First-principles data

Within DD-PBE0, chlorine interstitial (Cl_i) in amorphous Ga-Zn oxide with Ga:Zn = 2:1 (at a site where it rests at charge -1 as a chloride ion, with Cl bonded to Ga at 2.26 Å, Zn at 2.55 Å, Fermi level at the conduction band minimum, against ½Cl2) (remark: a learned potential made the glass; not checked against measurements; one site in one model; includes a lasting rearrangement of the glass) is found to have an energy of formation for charge state -1 of -0.93 eV. Within r2SCAN-D4//ωB97X-D3(BJ), the dissociation of TiFCl3 into TiFCl2 and Cl in the gas phase (remark: not checked against measurements) is found to have a ΔE_diss(0 K) of 4.21 eV. Rh3Te4 (C2/m) (r2SCAN structure, axes b < c < a) was studied in r²SCAN, where its ρλ product (constant mean free path, from the direction-averaged conductivity) equals 21.0 ×10⁻¹⁶ Ω m². the gas-phase dissociation MoF5(SMe)⁻ → MoF5⁻ + SMe was studied in ωB97M-V//ωB97X-D3(BJ) (remark: not checked against measurements; far from the other functionals), where its dissociation energy at 0 K equals 1.81 eV. Within RPBE ΔSCF on r2SCAN+rVV10 geometries, a Cl atom (bonded to Al, and to Ru of the surface) of intact adsorbed AlMe2Cl on Ru(0001)-p(2×2)-O (θ = 1/4, hcp sites) (coverage 0.99 per nm²) (remark: not checked against measurements) is found to have a core-level Cl 2p3/2 binding-energy shift (relative to Cl bonded to Al in gaseous AlMe2Cl, after adding the adsorbate-free surface's work function) of -1.80 eV. aqueous HP2O7³⁻ (singlet, protonated at phosphoryl O; ligand, in any protonation state: pyrophosphate) was studied in B3LYP-D4/C-PCM with no outer waters, where its harmonic frequency of the highest-energy normal mode equals 3768 cm^-1. Within binary-encounter-Bethe (BEB) theory on Hartree-Fock orbitals with an ωB97M-V threshold, gaseous Nb(NtBu)Br3 (name: tribromo(tert-butylimido)niobium) (remark: not checked against measurements; Hartree-Fock's electronic state may differ from DFT's) is found to have a peak electron-impact TICS of 27.1 Å² and an electron energy E_max at peak ionization cross section of 70 eV. An O atom (bonded to 1 In and 2 Ga; to 1 In, 2 Ga and 1 Zn without the defect; 3.45 Å from the defect) at interstitial H (charge +1; as a hydroxyl; nearest metals Zn at 2.3 Å, Ga at 2.5 Å, In at 2.7 Å, Zn at 2.8 Å and Ga at 3.0 Å) in a-In–Ga–Zn–O with cation ratio In:Ga:Zn = 1:2:1 was studied in r²SCAN (remark: such values missed their lab check; a learned potential made the glass; includes a lasting rearrangement of the glass), where its C_Q (e²qQ/h) of ¹⁷O equals 6.45 MHz and its η (EFG) equals 0.34. Within HSE06//r2SCAN+rVV10, AlN(10-10) from a bare start, with 6.5 N per nm² substituted, each by 3 F (0.93 nm² cell) (remark: a rebuilt layer, which a real surface needn't reach) is found to have a highest occupied state of the slab's upper half relative to the vacuum level of -7.66 eV and a lowest unoccupied eigenvalue of the upper half of the slab, aligned to the vacuum level of -2.82 eV. A Si atom (bonded to 3 O at 1.62 to 1.67 Å and 1 Si at 2.51 Å; 1.4 Å from the defect's centre; 2.4 Å into the amorphous SiO2 from the Si/SiO2 interface at the channel's upper face) at an O vacancy (charge 0; 2.2 Å into the amorphous SiO2 from the Si/SiO2 interface at the channel's upper face) in a stack of Hf0.5Zr0.5O2/SiO2 on Si(001) was studied in HSE06 ΔSCF (remark: atoms' shifts narrowly missed their lab check; one small model of the interface; the frozen core made Si's shifts 12% too large in test molecules), where its Si 2p core-level shift relative to the same atom in the defect-free structure equals -0.66 eV. Within PBE0-D3(BJ)//ωB97X-D3(BJ), the gas-phase dissociation WCp2H → WCp2 + H (remark: not checked against measurements) is found to have a ΔE_diss(0 K) of 2.95 eV. Within r2SCAN+rVV10, the (011) surface of monoclinic (P21/c) HfO2 (with water at a chemical potential of -1.0 eV from a free molecule's energy at 0 K, lowest termination found) (remark: not checked against measurements) is found to have a water coverage of 8.0 H2O per nm². Within LAK on r2SCAN geometries, an In atom (bonded to 6 O; 3.80 Å from the defect) at interstitial H (charge +1; as a hydroxyl; nearest metals Ga at 2.4 Å, In at 2.6 Å, Zn at 2.6 Å, Ga at 2.8 Å and In at 3.1 Å) in amorphous In-Ga-Zn oxide (In:Ga:Zn = 3:2:1) (remark: such values missed their lab check, which had only other elements; a learned potential made the glass) is found to have a ¹¹⁵In quadrupole coupling C_Q (eQV_zz/h) of -256 MHz. Within rev-vdW-DF2//r2SCAN+rVV10, tBuCOOH adsorbed on amorphous Al2O3 with 7.2 OH per nm² (coverage 0.90 per nm², intact) (remark: not checked against measurements; one small patch, and a learned potential made the glass; the surface is metastable, as it has a lower form) is found to have an adsorption energy E_ads (negative = exothermic) of -1.41 eV. the aqueous cleavage of the Ga-P bond of Ga(OH)2(H2O)-PH2 (a cluster model of GaP) by HF (6 further explicit waters, etchant at 1 mol/L, an alternative to the lowest path found, a path on which the metal first binds the new group) was studied in ωB97M-V/SMD//B3LYP-D4 (remark: this method missed its lab check; the metal has fewer neighbors than in many solids, so may react far more easily than its film; the metal may hold too few waters; ωB97M-V's barriers on metals are below measured ones), where its Δ‡G at 25 °C (greatest increase from the reactants or any preceding local minimum) equals 75.8 kJ/mol. Ag on the Si site at the (110) twin boundary in MnP-type NiSi (substituting for Si 1.0 Å from the boundary plane, one solute atom per 0.68 nm²) was studied in r²SCAN (remark: not checked against measurements), where its energy of the segregated solute minus that of the solute on a substitutional site in bulk NiSi equals 0.15 eV. Within HSE06 on r2SCAN geometries, an O atom (bonded to 2 In and 2 Zn; 3.14 Å from the defect) at interstitial H (charge -1; as a hydroxyl; nearest metals Zn at 2.5 Å, In at 2.7 Å, Ga at 2.7 Å, Ga at 2.9 Å and Ga at 3.0 Å) in amorphous In-Ga-Zn oxide (In:Ga:Zn = 2:1:2) (remark: such values missed their lab check; a learned potential made the glass; it may ionize in a larger cell; metals trap two of the electrons, and in HSE06 such forms are almost never as stable as charge +1; includes a lasting rearrangement of the glass) is found to have a C_Q (e²qQ/h) of ¹⁷O of 2.55 MHz. An O atom (bonded to 4 Zn; 2.81 Å from the defect) at an O vacancy holding one H (charge +1; as H on metal; the missing O was bonded to 2 In and 2 Zn; nearest metals Zn at 1.7 Å, In at 2.5 Å, In at 2.7 Å, Zn at 2.8 Å and Ga at 3.1 Å) in amorphous In-Ga-Zn oxide (In:Ga:Zn = 5:1:3) was studied in r²SCAN (remark: such values missed their lab check; a learned potential made the glass; includes a lasting rearrangement of the glass), where its C_Q (e²qQ/h) of ¹⁷O equals 2.37 MHz and its η (EFG) equals 0.21. Within r²SCAN, an O atom (bonded to 3 In; to 4 In without the defect; 3.01 Å from the defect) at an O vacancy holding one H (charge -1; as H on metal; the missing O was bonded to 2 In and 1 Ga; nearest metals Ga at 1.8 Å, In at 2.2 Å, In at 2.5 Å, Ga at 3.2 Å and In at 3.5 Å) in underdense amorphous InGaZnO4 of density 5.24 g/cm³ (remark: not checked against measurements; a learned potential made the glass; metals trap two of the electrons, and in HSE06 such forms are almost never as stable as charge +1; includes a lasting rearrangement of the glass; without the cell's charged background, about 0.2 eV higher per unit of positive charge; with the core hole its sign may differ) is found to have an initial-state contribution to the O 1s binding energy shift from the average over O atoms in the defect-free film of -0.61 eV and an initial-state oxygen 1s core-electron binding energy minus that of the same atom without the defect of -0.61 eV. the gas-phase ligand exchange Pt(acac)2 + AlCl3 → Pt(acac)Cl + Al(acac)Cl2 (acac: acetylacetonate) was studied in ωB97M-V//ωB97X-D3(BJ) (remark: not checked against measurements), where its H(TS) − H(separated reactants) at 298 K on the singlet (S = 0) surface equals 8.9 kJ/mol. Within LAK + Boltzmann transport with a constant mean free path, AuLi2Sb (F-43m) (r2SCAN structure) (remark: not checked against measurements; the lattice has imaginary phonons at 295 K in one or more functionals) is found to have a three-axis-averaged transverse orbital Δρ/ρ(0) at Bℓ = 100 T nm (ℓ the mean free path) of 7.3 %, a three-axis-averaged transverse orbital Δρ/ρ(0) at Bℓ = 1000 T nm (ℓ the mean free path) of 290 %, a longitudinal orbital magnetoresistance Δρ/ρ at Bℓ = 100 T nm, averaged over three axes of 6.6 % and a longitudinal orbital magnetoresistance Δρ/ρ at Bℓ = 1000 T nm, averaged over three axes of 150 %. Within r2SCAN+rVV10 on rev-vdW-DF2 geometries, one Ni atom on free-standing monolayer 1H-TaS2 with O in place of one S of the upper face (remark: not checked against measurements; noisy, as this method makes the sheet falsely magnetic) is found to have a top-to-bottom penetration barrier (Eb) from the as-landed adsorbed state of 2.17 eV and an Ea for penetration of the sheet from below, from the landing site of 2.66 eV. Within HSE06 on r2SCAN geometries, interstitially incorporated Cu in amorphous TeO2 (Fermi level at mid-gap) (remark: not checked against measurements; a learned potential made the glass) is found to have a most stable charge state of 1 e. Bi on Si's site in diamond cubic Si (Fd-3m) (net spin 0 μB at charge +1 and 1 μB at charge 0) was studied in HSE06 (remark: depends on the cell's size; such values missed their lab check), where its emission linewidth at 0 K for hole capture by the 0 charge state equals 0.05 eV. gaseous ReO2Cl3 (name: trichlorodioxorhenium) was studied in ωB97M-V//ωB97X-D3(BJ), where its proportion of Re 5d character in the extra electron's orbital in the optimised anion structure equals 54 %, its proportion of O 2p character in the extra electron's orbital in the optimised anion structure equals 23 %, its proportion of Cl 3p character in the extra electron's orbital in the optimised anion structure equals 21 % and its √⟨r²⟩ of the excess-electron orbital at the anion's equilibrium structure equals 1.7 Å. Within LDA, a (001) superlattice of anatase TiO2 and ZrO2 (3 and 1 cation planes in turn, stress-free, space group P21, the ideal anatase cell's axes a ≤ b, single domain at 0 K and fixed strain) (remark: the same calculation in r2SCAN+rVV10 missed its lab check; the cell is polar, so this may be a frozen ferroelectric's response) is found to have an out-of-plane dielectric constant between fields of ±1 MV/cm of 24.5, an induced dipole moment per unit volume perpendicular to the layers at 1 MV/cm of 2.08 μC/cm² and a stored energy density ∫E dP from 0 to 1 MV/cm normal to the layers of 1.03 J/cm³. ion-pair production in the gas phase (e + WClBr3 → WClBr2⁺ + Br⁻ + e) was studied in CCSD(T)//ωB97X-D3(BJ) (remark: not checked against measurements; a ground state's spin is unsure), where its thermodynamic threshold energy at 0 K equals 7.97 eV. Within harmonic transition-state theory on optB88-vdW//rev-vdW-DF2, the reaction CH3CH* → CH3C* + H* on Mo(111) (remark: the same calculation in rev-vdW-DF2 missed its lab check on barriers) is found to have a log10(kf/s⁻¹) at 200 °C of 9.7, a log10(kf/s⁻¹) at 300 °C of 10.2, a log10(kf/s⁻¹) at 400 °C of 10.5 and a log10(k_rev/s⁻¹) at 300 °C, per site at unit coverages of 5.3. Within harmonic transition-state theory on RPBE//rev-vdW-DF2, the reaction SiH3SiH2SiH2* → SiH3SiH2* + SiH2* on Si-terminated hexagonal MoSi2(10-11) (remark: a bond is so stretched that an adsorbate may be little more than its pieces; the saddle has no imaginary mode on a rigid slab; a lower path, on which other bonds change too, may exist; the barrier may be far too high, as the path may not begin at the reactant's lowest pose) is found to have a log10(kf/s⁻¹) at 200 °C of 8.5, a log10(kf/s⁻¹) at 300 °C of 9.4, a log10(kf/s⁻¹) at 400 °C of 10.0 and a log10(k_rev/s⁻¹) at 300 °C, per site at unit coverages of 6.2. An O atom (bonded to 1 In and 3 Zn; 3.90 Å from the defect) at interstitial H (charge +1; as a hydroxyl; nearest metals Zn at 2.4 Å, Zn at 2.5 Å, Zn at 2.6 Å, In at 2.7 Å and Zn at 2.8 Å) in In-Zn-O in the amorphous phase (In:Zn at. ratio 1:3) was studied in r²SCAN (remark: not checked against measurements; a learned potential made the glass; includes a lasting rearrangement of the glass; without the cell's charged background, about 0.2 eV higher per unit of positive charge; with the core hole its sign may differ), where its initial-state contribution to the O 1s binding energy shift from the average over O atoms in the defect-free film equals 0.25 eV and its initial-state oxygen 1s core-electron binding energy minus that of the same atom without the defect equals -0.04 eV. Within r²SCAN, R3m-structured InGaZnO4 with 7.7×10²⁰ Zr atoms per cubic centimeter in place of 6.25% of its Ga atoms (crystal with Ga and Zn in separate layers, periodic array of neutral dopants, at the undoped r2SCAN lattice, no spin-orbit coupling) (remark: the same calculation in HSE06 missed its lab check) is found to have a Fermi level position above the VBM of 2.777 eV, an upward shift of the absorption onset energy of 1.036 eV, an electron optical mass of 0.398 m₀ and a ħω_p of 1.63 eV. Within r2SCAN+rVV10 on r2SCAN geometries, an extra Cu atom in amorphous Y2Si2O7 (charge +1, mean over cells) (remark: not checked against measurements; a learned potential made the glass) is found to have an activation barrier for moving 10 Å from the ground-state site of 1.54 eV.